Computed values

At the r2SCAN meta-GGA level, Pd$_{2}$Ti$_{3}$Hf in P4mm shows an electrons outside the atoms per formula unit of 0.20.
At the r2SCAN meta-GGA level, Ti8Sb in I4/mmm shows an electrons outside the atoms per formula unit of 0.20.
At the r2SCAN meta-GGA level, Fe$_{2}$Y$_{5}$B$_{6}$ in R$\bar{3}$m shows an electrons outside the atoms per formula unit of 0.15.
According to r2SCAN meta-GGA, Zr5Rh in P4/mmm has an electrons outside the atoms per formula unit of 0.16.
At the r2SCAN meta-GGA level, CuRuZr$_{4}$ in Cmmm shows an electrons outside the atoms per formula unit of 0.31.
According to r2SCAN meta-GGA, Al$_{8}$Ir$_{2}$Si in C2/m has an electrons outside the atoms per formula unit of 0.51.
According to r2SCAN meta-GGA, ZrMgSb in P4/nmm has an electrons outside the atoms per formula unit of 0.07.
At the r2SCAN meta-GGA level, Al$_{7}$ZnEu$_{2}$ in P4mm shows an electrons outside the atoms per formula unit of 0.55.
According to r2SCAN meta-GGA, Y10Si3Sb3 in P-62m has an electrons outside the atoms per formula unit of 0.46.
According to r2SCAN meta-GGA, PdIrZr$_{6}$ in I4/mmm has an electrons outside the atoms per formula unit of 0.24.
At the r2SCAN meta-GGA level, RuZrHf in I4mm shows an electrons outside the atoms per formula unit of 0.07.
According to r2SCAN meta-GGA, Ti5Al in Cmmm has an electrons outside the atoms per formula unit of 0.31.
At the r2SCAN+rVV10 level, Ni$_{2}$Ba$_{2}$Ge in R$\bar{3}$m shows an electrons outside the atoms per formula unit of 0.13.
At the r2SCAN meta-GGA level, Ba6AgGa2 in Immm shows an electrons outside the atoms per formula unit of 0.25.